DFT results

Formula, Symmetry, System, Functional, Remark, γ_surf [J/m2]
tetragonal ScYSb (100) surface, P4/nmm, 10.7 Å film, HSE03, doubtful: it includes the strain energy of another functional's geometry, 1.20